Relaxed structures from a DFT study of interstitial Mn in In3AlAs4 (P-43m)

They can include metastable forms and reference structures, such as a clean host or a free molecule. Learned potentials proposed many of the starting structures, and made any amorphous part.

A periodic cell (Al6As24In18Mn, charge +3, atomic moments summing to 3.8 μB), relaxed in r2SCAN+rVV10:
49
Lattice="-5.9727 -5.9727 5.9727 -5.9727 5.9727 5.9727 -5.9727 0 -11.9455" pbc="T T T"
As -7.371 1.419 -7.411
Al -11.947 0.035 -5.958
In -8.949 -2.834 -5.947
Al -5.96 0.035 -5.933
In -8.947 2.867 -5.946
As -13.354 -1.428 -4.559
As -10.51 -4.508 -4.515
As -7.367 -1.379 -4.49
As -10.532 1.422 -4.484
As -4.528 1.472 -4.535
In -3.003 0.029 -2.957
In -11.899 3.077 -3.014
In -5.948 -2.968 -2.949
In -11.974 -2.901 -2.912
In -8.929 0.031 -2.944
In -5.893 2.947 -2.891
As -16.487 -1.405 -1.394
As -10.472 -1.403 -1.402
As -4.548 -1.388 -1.405
As -13.362 1.467 -1.403
As -7.405 1.466 -1.388
As -10.523 4.546 -1.358
In -8.933 -2.953 0.041
Mn -14.924 0.029 0.022
Al -11.844 0.035 0.027
Al -5.968 0.024 0.029
Al -0.082 0.032 0.029
In -8.937 3.004 0.052
As -13.365 -1.4 1.444
As -4.53 1.467 1.44
As -7.382 -1.396 1.462
As -1.461 -1.403 1.456
As -10.49 1.467 1.479
As -7.401 4.601 1.468
In -6.031 2.953 2.95
In -5.977 -2.97 3.006
In -8.925 0.025 3.01
In -3.006 0.032 2.995
In -14.92 0.013 3.137
As -7.41 -4.506 4.55
As -4.565 -1.378 4.546
As -10.507 -1.366 4.561
As -13.348 1.48 4.588
As -7.402 1.471 4.585
In -8.968 -2.969 5.972
Al -11.94 0.023 6.005
In -8.973 3.016 5.981
As -10.525 1.477 7.415
In -8.949 0.015 8.866

A periodic cell (Al6As24In18Mn, charge +1, atomic moments summing to 3.9 μB), relaxed in r2SCAN+rVV10 with forces of up to 0.16 eV/Å left:
49
Lattice="-5.9727 -5.9727 5.9727 -5.9727 5.9727 5.9727 -5.9727 0 -11.9455" pbc="T T T"
As -7.387 -1.41 -10.509
As -7.412 1.403 -7.388
In -8.96 -2.971 -6.079
Al -11.937 -5.956 -5.965
Al -11.946 0.004 -5.97
Al -5.96 -0.008 -5.969
In -8.971 2.988 -5.995
As -10.524 1.443 -4.553
As -10.466 -4.518 -4.498
As -7.415 -1.47 -4.533
As -4.546 1.402 -4.515
In -12.044 -2.965 -2.988
Mn -8.964 -3.007 -2.976
In -2.95 0.007 -2.973
In -8.957 0.064 -2.995
In -11.961 2.982 -2.993
As -13.369 1.397 -1.453
As -10.497 -1.462 -1.442
As -4.511 -1.409 -1.415
As -7.392 1.435 -1.424
As -10.54 4.496 -1.397
Al -11.948 -0.008 0.004
Al -5.967 0.004 -0.001
In -8.94 2.98 0.017
In -8.949 -2.988 0.093
As -13.348 -1.477 1.402
As -7.39 -1.408 1.442
As -10.502 1.41 1.419
As -4.551 1.44 1.433
As -7.395 4.559 1.42
In -11.929 -2.989 2.999
In -5.976 -2.989 2.982
In -14.947 -0.156 2.971
In -8.953 0.007 2.995
In -2.989 0.009 2.971
In -11.855 2.994 3.004
In -5.978 2.996 2.987
As -10.522 -1.411 4.536
As -4.559 -1.406 4.519
As -13.43 1.427 4.487
As -7.396 1.435 4.543
As -7.392 -4.52 4.558
In -8.982 -2.986 5.965
Al -11.941 0.017 5.967
In -8.931 2.994 5.976
As -7.435 -1.411 7.382
As -10.52 1.46 7.385
In -8.99 0.01 8.94
As -10.52 -1.412 10.518

A periodic cell (Al6As24In18Mn, charge -1, atomic moments summing to 3.6 μB), relaxed in r2SCAN+rVV10 with forces of up to 0.14 eV/Å left:
49
Lattice="-5.9727 -5.9727 5.9727 -5.9727 5.9727 5.9727 -5.9727 0 -11.9455" pbc="T T T"
As -7.387 1.453 -7.454
In -8.954 -2.705 -6.012
Al -5.958 0.103 -5.97
In -8.944 2.958 -5.977
Al -11.95 0.041 -5.949
As -10.547 -4.538 -4.656
As -4.481 1.469 -4.557
As -13.325 -1.438 -4.536
As -7.342 -1.278 -4.515
As -10.497 1.432 -4.518
In -11.87 -2.985 -2.991
In -14.891 -0.006 -2.986
In -11.935 3.027 -3.035
In -3.13 -0.091 -2.91
In -8.922 0.061 -2.931
As -4.807 -1.606 -1.616
As -13.359 1.459 -1.451
As -16.469 -1.425 -1.426
As -10.479 -1.416 -1.424
As -7.357 1.462 -1.38
As -10.558 4.519 -1.373
Al -0.06 0.008 -0.057
Al -5.88 -0.047 -0.046
In -8.878 3.04 0.036
In -8.898 -2.914 0.052
Al -11.813 0.051 0.098
Mn -14.274 0.674 0.74
As -13.312 -1.536 1.448
As -1.465 -1.423 1.393
As -4.529 1.454 1.405
As -7.328 -1.392 1.476
As -10.295 1.415 1.464
As -7.385 4.585 1.514
In -12.642 2.247 2.292
In -5.984 -3.056 2.968
In -11.851 -3.024 3.048
In -2.986 0.03 2.951
In -5.963 2.97 2.994
In -8.841 0.007 3.074
In -14.869 0.01 3.239
As -7.474 -4.569 4.501
As -4.625 -1.36 4.466
As -10.484 -1.388 4.579
As -7.389 1.505 4.629
As -13.278 1.453 4.747
In -9.083 3.109 5.881
In -8.928 -2.967 5.976
Al -11.887 -0.001 6.093
As -10.428 1.443 7.426

A periodic cell (Al6As24In18Mn, charge -3, atomic moments summing to 2.3 μB), relaxed in r2SCAN+rVV10 with forces of up to 0.20 eV/Å left:
49
Lattice="-5.9727 -5.9727 5.9727 -5.9727 5.9727 5.9727 -5.9727 0 -11.9455" pbc="T T T"
As -7.367 1.48 -7.496
Al -5.899 0.178 -5.996
In -8.97 2.912 -5.992
In -8.868 -2.736 -5.877
Al -11.923 0.034 -5.944
As -10.632 -4.689 -4.648
As -13.314 -1.473 -4.58
As -7.262 -1.141 -4.503
As -10.554 1.475 -4.475
In -11.808 -2.996 -3.055
In -14.855 -0.067 -2.997
In -3.173 -0.07 -2.94
In -8.922 0.104 -2.944
In -12.044 3.055 -2.939
As -4.814 -1.614 -1.629
As -10.42 -1.448 -1.441
As -13.305 1.297 -1.439
As -7.351 1.473 -1.364
As -10.515 4.546 -1.372
Al -5.878 -0.045 -0.052
Al -11.818 0.029 0.044
In -8.848 -2.919 0.075
In -8.91 3.012 0.054
Mn -14.312 0.806 0.772
As -13.369 -1.441 1.295
As -1.523 -1.464 1.356
As -4.524 1.447 1.396
As -10.483 -4.407 1.451
As -7.284 -1.377 1.497
As -10.341 1.397 1.483
As -7.415 4.575 1.513
In -12.697 2.307 2.287
In -2.973 0.021 2.944
In -5.949 -3.032 3.023
In -11.995 -2.891 3.021
In -5.971 2.97 2.979
In -8.845 0.001 3.071
In -14.846 0.063 3.219
As -7.463 -4.617 4.47
As -4.538 -1.384 4.538
As -4.531 4.516 4.526
As -10.481 -1.397 4.595
As -7.378 1.489 4.62
As -13.223 1.458 4.784
In -8.908 -3.007 5.931
In -9.123 3.06 5.873
Al -6.074 5.905 5.906
Al -11.872 -0.016 6.129
As -10.424 1.418 7.473

A periodic cell (Al6As24In18Mn, charge -3, atomic moments summing to 3.5 μB), relaxed in r2SCAN+rVV10 with forces of up to 0.29 eV/Å left:
49
Lattice="-5.9727 -5.9727 5.9727 -5.9727 5.9727 5.9727 -5.9727 0 -11.9455" pbc="T T T"
In -8.899 -0.043 -8.892
As -7.229 1.621 -7.7
As -10.518 -1.44 -7.307
Al -5.777 0.393 -6.15
In -8.86 2.878 -6.087
In -8.953 -2.794 -5.553
As -7.261 -0.874 -4.771
As -10.528 1.503 -4.566
As -10.505 -4.974 -4.49
As -13.26 -1.389 -4.488
In -6.445 -2.738 -3.054
Mn -8.963 -3.779 -3.001
In -11.463 -2.698 -2.973
In -14.926 -0.008 -2.957
In -3.008 -0.008 -3.03
In -8.962 0.056 -2.981
In -12.073 2.923 -2.964
As -4.677 -1.402 -1.504
As -7.377 1.497 -1.405
As -13.638 1.601 -1.322
As -10.659 4.407 -1.305
As -10.666 -0.893 -1.186
In -8.916 -2.749 -0.415
Al -5.929 0.069 0.019
In -9.045 2.882 0.1
Al -12.146 0.373 0.198
As -10.236 -4.343 1.31
As -13.255 -1.565 1.33
As -7.373 -1.425 1.36
As -4.459 1.414 1.465
As -7.424 4.459 1.456
As -10.659 1.601 1.714
In -9.001 -0.043 2.939
In -11.817 -3.052 2.957
In -5.961 -2.974 2.992
In -14.952 -0.609 2.99
In -5.967 2.932 2.976
As -7.351 -4.623 4.542
As -13.441 1.017 4.517
As -7.465 1.423 4.51
As -4.523 4.452 4.515
As -10.411 -1.533 4.59
In -9.115 2.958 5.883
In -8.801 -3.02 6.045
Al -11.937 -0.168 5.971
Al -6.001 0.071 5.957
Al -5.993 5.791 5.965
As -10.57 1.359 7.385
As -7.519 4.434 7.355

A periodic cell (Al6As24In18Mn, charge -2, atomic moments summing to 2.9 μB), relaxed in r2SCAN+rVV10 with forces of up to 0.14 eV/Å left:
49
Lattice="-5.9727 -5.9727 5.9727 -5.9727 5.9727 5.9727 -5.9727 0 -11.9455" pbc="T T T"
As -7.376 1.473 -7.482
As -10.522 -1.407 -7.391
As -10.505 4.532 -7.4
Al -5.924 0.154 -5.994
In -8.955 2.928 -5.984
In -8.859 -2.747 -5.869
Al -11.941 0.024 -5.949
As -10.624 -4.658 -4.643
As -13.335 -1.458 -4.564
As -7.259 -1.172 -4.482
As -10.525 1.442 -4.503
In -11.838 -2.993 -3.044
In -14.882 -0.038 -2.996
In -11.963 3.039 -2.992
In -3.152 -0.067 -2.925
In -8.914 0.092 -2.931
As -4.805 -1.598 -1.614
As -13.322 1.373 -1.484
As -10.445 -1.437 -1.441
As -7.345 1.498 -1.382
As -10.529 4.549 -1.386
Al -11.827 0.042 0.044
Al -5.878 -0.03 -0.045
In -8.898 3.039 0.04
In -8.849 -2.9 0.059
Mn -14.294 0.751 0.718
As -10.45 -4.443 1.413
As -13.372 -1.477 1.384
As -1.52 -1.478 1.394
As -10.317 1.399 1.448
As -4.523 1.444 1.422
As -7.291 -1.382 1.507
As -7.406 4.581 1.521
In -12.674 2.266 2.257
In -5.945 -3.042 3.022
In -11.905 -2.948 2.998
In -2.983 0.004 2.977
In -5.97 2.972 2.996
In -8.85 0.011 3.067
In -14.877 0.087 3.204
As -7.473 -4.589 4.495
As -10.491 -1.391 4.581
As -7.388 1.492 4.627
As -13.246 1.468 4.75
In -9.12 3.065 5.884
Al -6.081 5.913 5.931
In -8.932 -2.992 5.961
Al -11.903 -0.012 6.101
As -10.451 1.417 7.449

A periodic cell (Al6As24In18Mn, atomic moments summing to 3 μB), relaxed in r2SCAN+rVV10 with forces of up to 0.14 eV/Å left:
49
Lattice="-5.9727 -5.9727 5.9727 -5.9727 5.9727 5.9727 -5.9727 0 -11.9455" pbc="T T T"
As -10.482 -1.412 -7.39
As -7.392 1.419 -7.44
Al -11.932 0.003 -5.967
Al -5.939 0.054 -5.987
In -8.953 2.935 -5.995
In -8.923 -2.879 -5.9
As -10.726 -4.587 -4.58
As -7.324 -1.345 -4.523
As -10.526 1.448 -4.525
As -4.552 1.489 -4.545
In -5.976 -2.988 -2.984
In -11.929 -2.945 -2.954
In -3.036 -0.003 -3.029
In -8.919 0.052 -3.005
In -11.917 3.059 -2.975
As -10.406 -1.444 -1.46
As -13.306 1.364 -1.498
As -16.447 -1.382 -1.403
As -4.543 -1.431 -1.432
As -7.386 1.447 -1.407
As -10.473 4.555 -1.391
Al -11.867 -0.057 -0.059
Al -5.956 0.004 0.01
Al -0.116 -0.034 -0.034
In -8.947 2.968 0.039
In -8.902 -2.966 0.05
Mn -14.591 0.531 0.532
As -13.304 -1.494 1.363
As -10.528 1.411 1.433
As -4.539 1.448 1.435
As -7.358 -1.41 1.472
As -7.4 4.536 1.453
In -5.95 -2.985 3.033
In -8.936 0.022 2.986
In -2.98 -0.004 2.958
In -5.944 3.011 3.014
In -11.91 -2.953 3.057
In -14.911 0.064 3.091
As -7.45 -4.562 4.484
As -7.379 1.439 4.548
As -10.477 -1.392 4.574
As -13.319 1.454 4.619
In -8.941 -3.011 5.96
Al -11.935 -0.009 6.014
In -8.992 2.946 5.956
As -7.381 -1.458 7.374
As -10.531 1.433 7.424
As -7.454 4.49 7.383
In -8.931 -0.007 8.89

A periodic cell (Al6As24In18Mn, atomic moments summing to 4.4 μB), relaxed in r2SCAN+rVV10 with forces of up to 0.13 eV/Å left:
49
Lattice="-5.9727 -5.9727 5.9727 -5.9727 5.9727 5.9727 -5.9727 0 -11.9455" pbc="T T T"
As -7.398 1.413 -7.413
As -10.51 4.536 -7.405
In -8.994 -2.95 -6.046
Al -5.951 0.019 -5.98
In -8.958 2.967 -5.993
As -10.489 -4.57 -4.516
As -7.4 -1.441 -4.543
As -10.525 1.442 -4.547
As -4.526 1.438 -4.546
In -12.002 -2.968 -3.003
Mn -8.958 -3.049 -2.983
In -8.961 0.045 -2.982
In -2.968 0.011 -2.991
In -11.969 2.983 -2.991
As -10.533 -1.422 -1.417
As -4.526 -1.388 -1.409
As -13.398 1.439 -1.43
As -7.391 1.445 -1.427
As -10.542 4.495 -1.399
In -8.931 -2.961 0.043
Al -11.977 0.043 0.02
Al -5.961 0.026 0.007
In -8.955 2.969 0.021
As -13.354 -1.47 1.403
As -7.381 -1.402 1.439
As -1.437 -1.432 1.425
As -10.514 1.415 1.443
As -4.536 1.448 1.43
As -7.406 4.544 1.43
In -11.922 -2.984 2.988
In -5.971 -2.99 2.982
In -14.937 -0.16 2.986
In -8.954 -0.003 3
In -2.985 0.004 2.968
In -11.866 3.004 3.011
In -5.966 3.006 2.978
As -7.386 -4.546 4.538
As -10.497 -1.438 4.549
As -4.576 -1.385 4.522
As -13.392 1.392 4.509
As -7.407 1.456 4.533
In -8.944 -2.995 5.968
Al -11.92 -0.031 5.989
Al -5.992 0.029 5.968
In -8.965 2.991 5.971
Al -5.983 5.94 5.951
As -7.416 -1.403 7.389
As -10.517 1.431 7.402
In -8.975 0.001 8.96

A periodic cell (Al6As24In18Mn, charge +2, atomic moments summing to 4.5 μB), relaxed in r2SCAN+rVV10:
49
Lattice="-5.9727 -5.9727 5.9727 -5.9727 5.9727 5.9727 -5.9727 0 -11.9455" pbc="T T T"
As -7.376 1.421 -7.404
Al -11.942 0.035 -5.962
In -8.952 -2.843 -5.946
Al -5.962 0.035 -5.927
In -8.952 2.891 -5.948
As -13.353 -1.43 -4.56
As -10.516 -4.51 -4.503
As -7.374 -1.387 -4.491
As -10.525 1.422 -4.487
As -4.529 1.466 -4.525
In -5.95 -2.958 -2.954
In -2.998 0.026 -2.955
In -11.898 3.077 -3.016
In -11.977 -2.896 -2.905
In -8.929 0.032 -2.942
In -5.903 2.967 -2.899
As -16.49 -1.411 -1.409
As -10.472 -1.405 -1.396
As -4.546 -1.393 -1.405
As -13.357 1.464 -1.415
As -7.401 1.464 -1.389
As -10.524 4.544 -1.359
In -8.932 -2.956 0.049
Mn -14.922 0.023 0.026
Al -11.859 0.034 0.033
Al -5.968 0.025 0.028
Al -0.071 0.034 0.025
In -8.936 3.005 0.052
As -4.53 1.461 1.442
As -13.359 -1.413 1.463
As -7.386 -1.396 1.46
As -1.46 -1.407 1.451
As -10.492 1.465 1.479
As -7.404 4.597 1.461
In -6.025 2.967 2.949
In -5.977 -2.959 3.007
In -8.93 0.026 3.009
In -3.002 0.032 2.997
In -14.923 0.022 3.136
As -7.409 -4.507 4.55
As -4.558 -1.386 4.546
As -10.501 -1.374 4.566
As -13.347 1.479 4.586
As -7.398 1.468 4.579
In -8.97 -2.968 5.972
Al -11.938 0.025 6.002
In -8.973 3.016 5.974
As -10.525 1.478 7.414
In -8.95 0.022 8.864

A periodic cell (Al6As24In18Mn, charge +1, atomic moments summing to 3.7 μB), relaxed in r2SCAN+rVV10 with forces of up to 0.18 eV/Å left:
49
Lattice="-5.9727 -5.9727 5.9727 -5.9727 5.9727 5.9727 -5.9727 0 -11.9455" pbc="T T T"
As -7.393 1.383 -7.436
In -8.989 -2.844 -5.984
Al -11.936 0.02 -5.961
Al -5.95 0.021 -5.963
In -8.927 2.879 -5.976
As -10.628 -4.43 -4.61
As -13.33 -1.437 -4.529
As -7.355 -1.421 -4.536
As -10.518 1.429 -4.504
As -4.552 1.464 -4.536
As -13.368 4.532 -4.547
In -8.894 0.025 -3.005
In -3.014 0.003 -3.013
In -11.907 3.033 -2.966
In -11.942 -2.937 -2.882
In -5.898 2.975 -2.862
As -16.438 -1.379 -1.371
As -10.421 -1.404 -1.445
As -4.54 -1.411 -1.424
As -13.376 1.433 -1.377
As -7.397 1.437 -1.396
As -10.482 4.561 -1.398
In -8.936 -2.978 0.031
Al -11.835 -0.014 -0.002
Al -5.958 0.012 0.018
In -8.929 3.005 0.034
Mn -14.872 0.038 0.336
As -13.221 -1.54 1.365
As -7.373 -1.423 1.441
As -4.532 1.475 1.424
As -10.492 1.453 1.451
As -7.373 4.566 1.454
In -2.987 0.01 2.927
In -5.971 -2.984 3.001
In -14.895 0.008 3.023
In -8.914 0.023 2.975
In -11.934 2.983 3.014
In -5.962 2.997 3.008
As -7.446 -4.528 4.503
As -4.557 -1.368 4.499
As -10.461 -1.369 4.569
As -13.361 1.437 4.572
As -7.385 1.453 4.562
Al -6.054 -5.921 5.957
In -8.932 -2.963 5.978
Al -11.927 0.015 5.993
In -8.962 2.999 5.962
As -10.508 1.459 7.413
In -8.929 0.018 8.904

A periodic cell (Al6As24In18Mn, charge +1, atomic moments summing to 3.8 μB), relaxed in r2SCAN+rVV10:
49
Lattice="-5.9727 -5.9727 5.9727 -5.9727 5.9727 5.9727 -5.9727 0 -11.9455" pbc="T T T"
As -10.527 -1.392 -7.383
As -7.38 1.414 -7.405
As -10.506 4.543 -7.356
Al -11.947 0.031 -5.95
In -8.95 -2.884 -5.944
Al -5.956 0.032 -5.938
In -8.95 2.878 -5.947
As -10.539 -4.503 -4.513
As -13.354 -1.424 -4.53
As -7.375 -1.391 -4.505
As -10.521 1.415 -4.486
As -4.54 1.474 -4.52
In -5.955 -2.955 -2.959
In -2.999 0.033 -2.958
In -11.92 3.053 -3.022
In -11.956 -2.919 -2.9
In -8.932 0.02 -2.943
As -10.483 -1.399 -1.383
As -4.542 -1.396 -1.403
As -13.337 1.474 -1.408
As -7.4 1.458 -1.391
As -10.523 4.552 -1.391
In -8.94 -2.958 0.045
Mn -14.924 0.028 0.026
Al -11.885 0.041 0.045
Al -5.966 0.024 0.028
Al -0.052 0.04 0.013
In -8.944 3.015 0.031
As -13.371 -1.436 1.44
As -1.452 -1.403 1.439
As -4.529 1.457 1.446
As -7.412 4.6 1.448
As -7.387 -1.398 1.459
As -10.491 1.472 1.473
In -5.973 -2.956 3.013
In -8.929 0.033 3.01
In -2.999 0.019 2.999
In -6 2.999 2.957
In -11.901 -2.976 3.069
In -14.921 0.035 3.087
As -7.411 -4.502 4.553
As -10.492 -1.371 4.578
As -13.354 1.477 4.578
As -7.386 1.472 4.572
In -8.961 -2.96 5.992
Al -11.938 0.031 6.001
In -8.964 3.012 5.977
As -10.52 1.476 7.422
In -8.949 0.034 8.91

A periodic cell (Al6As24In18Mn, atomic moments summing to 3.4 μB), relaxed in r2SCAN+rVV10:
49
Lattice="-5.9727 -5.9727 5.9727 -5.9727 5.9727 5.9727 -5.9727 0 -11.9455" pbc="T T T"
As -7.399 -1.405 -10.498
In -8.959 0.02 -8.949
As -7.385 1.411 -7.387
In -8.942 -2.839 -5.951
Al -11.945 0.031 -5.959
Al -5.958 0.03 -5.927
In -8.945 2.909 -5.947
As -10.49 -4.497 -4.543
As -13.34 -1.427 -4.537
As -7.369 -1.381 -4.484
As -10.512 1.413 -4.504
As -4.538 1.475 -4.515
In -5.958 -2.964 -2.952
In -2.994 0.034 -2.956
In -11.918 3.018 -3.004
In -11.949 -2.962 -2.923
In -8.948 0.02 -2.937
As -16.474 -1.421 -1.405
As -10.516 -1.401 -1.389
As -4.541 -1.396 -1.4
As -13.373 1.494 -1.396
As -7.409 1.463 -1.383
As -10.535 4.548 -1.381
In -8.956 -2.949 0.034
Mn -14.91 0.024 0.026
Al -11.942 0.022 0.043
Al -5.966 0.028 0.029
In -8.956 3.018 0.041
As -4.522 1.462 1.438
As -7.409 4.604 1.446
As -13.371 -1.446 1.476
As -7.394 -1.397 1.456
As -10.513 1.459 1.46
In -5.972 -2.962 3.006
In -8.94 0.041 3.006
In -5.994 3.004 2.958
In -11.9 -2.975 3.073
In -14.932 0.013 3.082
As -4.562 -1.383 4.543
As -7.402 -4.51 4.561
As -10.496 -1.363 4.58
As -13.371 1.474 4.578
As -7.388 1.474 4.568
Al -5.989 -5.945 5.987
In -8.953 -2.951 5.986
Al -11.939 0.045 6.001
In -8.952 3.02 5.986
As -10.506 1.474 7.423
In -8.929 0.025 8.916

A periodic cell (Al6As24In18Mn, atomic moments summing to 3.2 μB), relaxed in r2SCAN+rVV10 with forces of up to 0.10 eV/Å left:
49
Lattice="-5.9727 -5.9727 5.9727 -5.9727 5.9727 5.9727 -5.9727 0 -11.9455" pbc="T T T"
As -7.412 1.388 -7.418
In -8.976 -2.851 -5.962
Al -11.925 0.001 -5.966
Al -5.945 0.026 -5.968
In -8.946 2.898 -5.952
As -10.619 -4.425 -4.619
As -13.321 -1.443 -4.536
As -7.347 -1.409 -4.531
As -10.527 1.417 -4.504
As -4.553 1.47 -4.531
As -13.355 4.527 -4.541
In -8.901 0.023 -3.004
In -3.011 0.007 -3.013
In -11.944 -2.961 -2.89
In -11.904 3.018 -2.942
In -5.911 2.984 -2.87
As -16.414 -1.363 -1.387
As -10.436 -1.406 -1.447
As -4.543 -1.411 -1.428
As -13.393 1.421 -1.367
As -7.408 1.444 -1.39
As -10.466 4.585 -1.406
In -8.94 -2.975 0.028
Al -11.85 -0.018 0.009
Al -5.959 0.017 0.017
In -8.941 3.02 0.037
Mn -14.877 0.03 0.304
As -13.226 -1.549 1.359
As -7.375 -1.418 1.444
As -4.538 1.478 1.426
As -10.493 1.451 1.454
As -7.371 4.568 1.453
In -2.984 0.008 2.929
In -5.967 -2.988 2.998
In -14.889 0.015 2.955
In -8.913 0.03 2.987
In -11.949 2.972 3.016
In -5.957 3.013 3.028
As -7.437 -4.537 4.51
As -4.547 -1.384 4.498
As -10.466 -1.367 4.573
As -13.377 1.43 4.573
As -7.379 1.446 4.573
Al -6.028 -5.932 5.967
In -8.931 -2.965 5.978
Al -11.931 0.026 5.993
In -8.957 3.008 5.963
As -10.503 1.461 7.404
In -8.921 0.017 8.89

A periodic cell (Al12As48In36Mn, charge +1, atomic moments summing to 3.7 μB), relaxed in r2SCAN+rVV10:
97
Lattice="5.9727 11.9455 5.9727 5.9727 5.9727 -11.9455 -5.9727 11.9455 -5.9727" pbc="T T T"
As 1.278 19.486 -16.585
In 2.969 17.92 -14.87
As 1.408 16.484 -13.36
As 4.546 19.344 -13.364
As 4.552 25.331 -13.353
As 4.501 13.354 -13.334
In 2.96 14.939 -11.917
Al 0.001 17.912 -11.925
Al 5.962 17.912 -11.936
In 2.999 20.9 -11.925
As 4.582 10.492 -10.534
As 1.401 13.371 -10.5
As -1.435 16.478 -10.514
As 4.538 16.485 -10.511
As 1.428 19.346 -10.513
As 7.378 19.361 -10.538
As 4.556 22.465 -10.514
As 7.398 25.308 -10.518
In 3.034 11.953 -9.019
In 5.975 14.928 -8.964
In 2.981 17.916 -8.958
In 5.969 20.904 -8.951
In 2.989 23.898 -8.973
In 8.953 23.876 -8.961
In 5.974 26.893 -8.982
In 0.003 14.952 -8.939
In 5.938 9.006 -8.841
As 1.489 10.505 -7.489
As 4.523 7.378 -7.371
As 7.438 10.546 -7.368
As 4.555 13.362 -7.418
As 1.43 16.49 -7.378
As 7.4 16.49 -7.419
As 4.538 19.343 -7.403
As 1.434 22.47 -7.414
As 7.398 22.462 -7.393
As 4.553 25.325 -7.426
As -1.459 13.348 -7.339
In 2.976 8.975 -5.97
Al 0.115 11.884 -6.02
Al 5.976 11.957 -5.964
In 3.001 14.909 -5.988
In 8.947 14.944 -5.974
In -3.038 15.075 -6
Al -0.003 17.934 -5.975
Al 5.973 17.909 -5.99
Al 11.845 17.971 -6.015
In 2.983 20.909 -5.989
In 8.965 20.903 -5.982
Al 5.968 23.899 -5.986
In 2.998 26.874 -5.996
Mn -2.974 11.945 -5.569
As 1.401 7.431 -4.554
As -1.269 10.386 -4.647
As 4.549 10.519 -4.55
As 1.438 13.361 -4.557
As 4.556 16.468 -4.572
As 10.51 16.506 -4.555
As 7.405 19.339 -4.57
As 4.549 22.461 -4.563
As 7.4 13.386 -4.542
As -1.419 16.506 -4.538
As 1.433 19.359 -4.547
In 2.997 6.017 -3.035
In 5.977 8.967 -2.989
In 3 11.948 -2.993
In -0.011 14.904 -3.004
In 5.972 14.935 -2.982
In 2.975 17.874 -3.035
In 8.948 17.924 -2.995
In -0.004 20.895 -2.98
In 5.984 20.9 -3.021
In 2.987 23.898 -3.038
In 0.031 8.915 -2.87
As 1.405 4.604 -1.512
As 1.417 16.476 -1.456
As 4.572 19.286 -1.513
As 4.548 7.406 -1.44
As 1.454 10.537 -1.402
As 4.546 13.374 -1.427
As 7.406 16.491 -1.429
As 1.463 22.49 -1.374
Al 0.012 5.97 0
In 3.013 8.959 0.009
Al 5.98 11.942 -0.013
In 2.977 14.931 -0.018
Al 0.008 17.901 -0.01
Al 5.977 17.914 -0.009
In 3.043 20.767 -0.035
As 1.436 7.405 1.421
As 4.566 10.526 1.438
As 7.398 13.386 1.408
As 4.531 16.5 1.403
In 2.948 11.945 2.941
In 2.997 5.998 2.986
In 5.959 14.941 2.951
As 4.496 13.39 4.467

A periodic cell (Al12As48In36Mn, charge +2, atomic moments summing to 4.5 μB), relaxed in r2SCAN+rVV10:
97
Lattice="5.9727 11.9455 5.9727 5.9727 5.9727 -11.9455 -5.9727 11.9455 -5.9727" pbc="T T T"
As 1.421 19.352 -16.482
In 2.986 17.917 -14.801
As 4.516 13.358 -13.361
As 4.548 25.327 -13.351
As 1.401 16.46 -13.35
As 4.569 19.368 -13.346
Al 5.975 11.955 -11.935
In 2.988 14.929 -11.92
Al 0.001 17.922 -11.933
Al 5.976 17.908 -11.927
In 2.987 20.904 -11.917
As 4.543 10.51 -10.535
As 1.428 13.35 -10.51
As -1.457 16.5 -10.528
As 4.544 16.487 -10.51
As 1.426 19.34 -10.51
As 4.548 22.462 -10.509
As 7.376 25.29 -10.493
In 0.009 8.953 -8.964
In 3.006 11.945 -8.952
In 8.96 11.971 -8.954
In 5.974 14.934 -8.955
In 0.049 14.994 -9.018
In 2.987 17.916 -8.957
In 8.94 17.915 -8.956
In 0.005 20.905 -8.958
In 5.97 20.896 -8.961
In 2.984 23.889 -8.964
In 5.957 26.87 -8.96
In 5.928 9.023 -8.895
As 4.543 7.382 -7.406
As 1.443 10.501 -7.414
As 7.43 10.528 -7.386
As -1.422 13.379 -7.409
As 4.556 13.369 -7.401
As 1.433 16.485 -7.384
As 7.395 16.49 -7.398
As 4.545 19.339 -7.405
As 10.502 19.353 -7.411
As 1.431 22.463 -7.406
As 7.397 22.453 -7.402
As 4.542 25.312 -7.404
In 3.007 8.964 -5.971
Mn -2.988 11.938 -5.975
Al 0.083 11.939 -5.97
Al 5.977 11.945 -5.966
In 3.006 14.924 -5.976
In 8.939 14.933 -5.973
In -2.985 15.059 -5.971
Al 0.002 17.927 -5.98
Al 5.967 17.913 -5.975
Al 11.864 17.912 -5.975
In 2.986 20.9 -6
In 8.944 20.897 -5.973
Al 5.976 23.889 -5.989
As 1.428 7.406 -4.566
As 1.455 19.335 -4.558
As 4.568 22.436 -4.571
As -1.423 10.503 -4.534
As 4.556 10.515 -4.544
As 1.443 13.382 -4.536
As 7.401 13.37 -4.542
As -1.402 16.515 -4.517
As 4.551 16.483 -4.548
As 10.501 16.478 -4.536
As 7.395 19.341 -4.549
In -0.054 20.84 -3.055
In 2.986 23.89 -3.118
In 2.988 5.998 -2.985
In 3.005 11.944 -2.991
In 0.014 14.93 -2.981
In 5.972 14.925 -2.991
In 2.987 17.891 -2.995
In 8.943 17.919 -2.992
In 0.052 8.896 -2.918
As 1.402 4.566 -1.454
As 4.569 19.315 -1.455
As 4.546 7.409 -1.427
As 1.435 10.533 -1.428
As 4.546 13.373 -1.43
As 1.434 16.484 -1.424
As 7.398 16.486 -1.435
As 1.421 22.448 -1.442
In 2.988 8.96 0.002
Al 5.971 11.937 -0.019
In 2.986 14.919 -0.003
In 8.959 14.932 -0.027
Al -0.003 17.895 -0.003
Al 5.977 17.896 0.003
In 2.986 20.769 -0.003
As 1.428 7.408 1.429
As 4.54 10.535 1.428
As 1.428 13.372 1.428
As 7.376 13.397 1.4
As 4.54 16.481 1.421
In 5.958 14.929 2.981
In 2.986 17.89 2.987
